DFT results

Rb4Se4Ti (P-43m, No. 215); DFT (PBEsol); incompressibility 15 GPa